Simulation summary

## complex of one oxygen vacancy and 2 hydrogen atoms near the interface of orthorhombic-phase Hf$_{0.5}$Zr$_{0.5}$O$_2$(100) on amorphous SiO$_2$, depth in a-SiO$_2$ = 1.9 Å, relative to interface 1
HSE06 results
remark: one site in one model; this method missed its lab check
isotropic hyperfine coupling constant A$_{iso}$ of the 91Zr nucleus with the most spin density, charge state +1: 76.1 MHz

## near-interfacial V_O defect with one F atom added, a-ZrO$_2$ on a-Al$_2$O$_3$, depth in a-Al$_2$O$_3$ = 0.9 Å, relative to interface 1
HSE06 results
remark: one site in one model; this method missed its lab check
isotropic hyperfine coupling constant A$_{iso}$ of the 91Zr nucleus with the most spin density, charge state 0: 46.7 MHz